Simulation summary

With rev-vdW-DF2, we obtain for adsorbed CH₃ on Mo(321) (cyclopentadienyl precoverage 2.4 nm⁻²) (slab cell with a surface area of 1.67 nm²) (remark: this method missed its lab check on clean surfaces; the layer has a lower arrangement that the search missed; the clean surface was searched harder than the layer; the clean surface's cell may differ in width) a change in adsorbate binding energy from the clean surface (positive = weakened, negative = strengthened) of 0.42 eV.